Calculated properties

MgCu2O3 (Pmmn), F substituting for O (4-fold site), 1 in 24; r2SCAN-L; near-Fermi-level density of states (DOS, window half-width ≈ 0.4 eV): 0.385 states/eV per atom
La<sub>4</sub>BiTe<sub>7</sub> (P-4m2), neutral vacancy on the Te sublattice (site 4 of 5), 24-atom supercell; HISS; near-Fermi-level density of states (DOS, window half-width ≈ 0.4 eV): 0.229 states/eV per atom
TaSnS<sub>3</sub>Se (P3m1), Pb dopant on a Sn site, 1-in-4 replacement; HSE06+D3(BJ); near-Fermi-level density of states (DOS, window half-width ≈ 0.4 eV): 0.242 states/eV per atom
Y<sub>6</sub>SiTe<sub>3</sub>Se<sub>2</sub> (C2/m); BEEF-vdW; near-Fermi-level density of states (DOS, window half-width ≈ 0.4 eV): 0.421 states/eV per atom
IrNi<sub>6</sub>Cu (P4/mmm); PBEsol; near-Fermi-level density of states (DOS, window half-width ≈ 0.4 eV): 1.515 states/eV per atom; spin polarization ratio near the Fermi energy: -18.84 %; maximum local spin moment: 0.425 Bohr magnetons
Ta<sub>3</sub>WSe<sub>8</sub>, sheet; r2SCAN+SOC; near-Fermi-level density of states (DOS, window half-width ≈ 0.4 eV): 0.413 states/eV per atom
CaTiNbIr<sub>2</sub> (I-4m2), neutral vacancy on the Ca sublattice, 25-atom supercell; HISS; near-Fermi-level density of states (DOS, window half-width ≈ 0.4 eV): 0.523 states/eV per atom
Y2Sc6O (Fm-3m), B substituting for O, 1 in 4; HSE06; near-Fermi-level density of states (DOS, window half-width ≈ 0.4 eV): 1.156 states/eV per atom
Pd<sub>8</sub>SbP<sub>2</sub> (C2/m); PBEsol; near-Fermi-level density of states (DOS, window half-width ≈ 0.4 eV): 0.379 states/eV per atom; G<sub>H</sub>: 40.48 GPa; E<sub>VRH</sub>: 113.0 GPa; Hill-averaged Poisson ratio: 0.396; longitudinal wave speed c<sub>L</sub> in a polycrystal: 4.749 km/s; polycrystalline transverse sound velocity: 1.973 km/s
SrTiPt<sub>2</sub>Al (I-4m2), neutral antisite Al on the Ti sublattice, 25-atom supercell; r2SCAN+D3(BJ); near-Fermi-level density of states (DOS, window half-width ≈ 0.4 eV): 0.716 states/eV per atom
Pd<sub>6</sub>InSb (P-6m2); MS1; near-Fermi-level density of states (DOS, window half-width ≈ 0.4 eV): 0.452 states/eV per atom
TaNb2WCo12 (P3m1), Zr substituting for Nb (site 1 of 2), 1 in 6; r2SCAN; near-Fermi-level density of states (DOS, window half-width ≈ 0.4 eV): 0.856 states/eV per atom
RhCu<sub>2</sub>Al<sub>4</sub> (Cmmm), Mn dopant on a Cu site, 1-in-8 replacement; PBEsol; near-Fermi-level density of states (DOS, window half-width ≈ 0.4 eV): 0.316 states/eV per atom
Ag7Al3 (Pm), Au substituting for Ag (site 3 of 7), 1 in 28; PBEsol (remark: doubtful); near-Fermi-level density of states (DOS, window half-width ≈ 0.4 eV): 0.243 states/eV per atom
MoIr<sub>2</sub>Al<sub>8</sub> (Immm), neutral vacancy on the Mo sublattice, 44-atom supercell; mTASK; near-Fermi-level density of states (DOS, window half-width ≈ 0.4 eV): 0.184 states/eV per atom
Ni<sub>5</sub>PdC<sub>2</sub> (C2); PBEsol; near-Fermi-level density of states (DOS, window half-width ≈ 0.4 eV): 0.588 states/eV per atom; formation energy referenced to the R-3c phases of Ni<sub>3</sub>C and Pd<sub>3</sub>C: 30.47 meV per atom
Cr3Si-type Mo<sub>3</sub>Al, Cr dopant on an Al site, 1-in-8 replacement; HSE06; near-Fermi-level density of states (DOS, window half-width ≈ 0.4 eV): 0.396 states/eV per atom; spin polarization ratio near the Fermi energy: 8.67 %; total spin moment per cell: 3.558 Bohr magnetons; maximum local spin moment: 3.304 Bohr magnetons
La<sub>8</sub>RhGe<sub>5</sub> (I-4), neutral N interstitial, 28-atom supercell; TM; near-Fermi-level density of states (DOS, window half-width ≈ 0.4 eV): 0.559 states/eV per atom
CaPt<sub>2</sub>Ga<sub>2</sub> (P4/nmm); LDA; near-Fermi-level density of states (DOS, window half-width ≈ 0.4 eV): 0.434 states/eV per atom
PdAl (P213), W substituting for Pd, 1 in 16; WC; near-Fermi-level density of states (DOS, window half-width ≈ 0.4 eV): 0.344 states/eV per atom
L12 TiAl3 (Pm-3m), Na substituting for Ti, 1 in 8; r2SCAN; near-Fermi-level density of states (DOS, window half-width ≈ 0.4 eV): 0.452 states/eV per atom
NbPdSi (Pnma); rMS-RPBEl; near-Fermi-level density of states (DOS, window half-width ≈ 0.4 eV): 0.546 states/eV per atom
Cu<sub>4</sub>Al<sub>3</sub> (R-3), neutral antisite Al on the Cu sublattice (next to 6 Al and 8 Cu), 28-atom supercell; TM; near-Fermi-level density of states (DOS, window half-width ≈ 0.4 eV): 0.259 states/eV per atom
YPdAu<sub>4</sub> (R3m), Cd dopant on an Au site (6-fold site), x_Cd = 6.25%; PBEsol; near-Fermi-level density of states (DOS, window half-width ≈ 0.4 eV): 0.427 states/eV per atom
Hf<sub>2</sub>ZrTiTe<sub>8</sub>, neutral vacancy on the Hf sublattice in a sheet, 36-atom supercell; PBEsol; near-Fermi-level density of states (DOS, window half-width ≈ 0.4 eV): 0.426 states/eV per atom
SrAuAg (Pnma); PBEsol (remark: doubtful); near-Fermi-level density of states (DOS, window half-width ≈ 0.4 eV): 0.369 states/eV per atom
Ni3Ti-type TiPd<sub>3</sub>, Bi dopant on a Ti site (site 2 of 2), 1-in-12 replacement; vdW-DF3-opt2 (remark: doubtful: the average over energy may be far from the value at the Fermi level itself, and can even change the other way); near-Fermi-level density of states (DOS, window half-width ≈ 0.4 eV): 0.472 states/eV per atom
LaMn<sub>2</sub>BSi<sub>2</sub> (P4/mmm), N dopant on a B site, 1-in-4 replacement; PBEsol; near-Fermi-level density of states (DOS, window half-width ≈ 0.4 eV): 0.694 states/eV per atom; spin polarization ratio near the Fermi energy: -6.09 %; total spin moment per cell: 1.888 Bohr magnetons; maximum local spin moment: 0.365 Bohr magnetons
Ti<sub>2</sub>Ni<sub>2</sub>GeSi (Pmc2<sub>1</sub>); vdW-DF-cx; near-Fermi-level density of states (DOS, window half-width ≈ 0.4 eV): 0.539 states/eV per atom
ScRh<sub>2</sub>Si (I4/mmm), neutral antisite Sc on the Rh sublattice, 32-atom supercell; PBEsol; near-Fermi-level density of states (DOS, window half-width ≈ 0.4 eV): 0.399 states/eV per atom
InGa<sub>4</sub>P<sub>2</sub>Sb<sub>3</sub> (Cm), S dopant on a Sb site (next to 2 Ga and 2 In), 1-in-9 replacement; r2SCAN; near-Fermi-level density of states (DOS, window half-width ≈ 0.4 eV): 0.158 states/eV per atom
Hf<sub>2</sub>BTe (R-3m), neutral antisite Te on the B sublattice, 28-atom supercell; HSE06; near-Fermi-level density of states (DOS, window half-width ≈ 0.4 eV): 0.250 states/eV per atom